Simulation summary

SrPdIn4(150) surface (Cmcm) / DFT-r2SCAN / work function φ 3.70 eV
Sr3Ir (Pnma) / rev-vdW-DF2 / mean atomic volume 34.2 A^3/atom
chalcopyrite Ga2AsP (I-42d) / DFT-r2SCAN / mean atomic volume 21.4 A^3/atom
Ba2Hf7O16 (R-3) / HSE06 with spin-orbit coupling / offset of the lowest direct bandgap above the fundamental bandgap (HSE06 hybrid functional with spin–orbit interaction) 0.21 eV / spin–orbit lowering of the HSE06 gap Eg 0.00 eV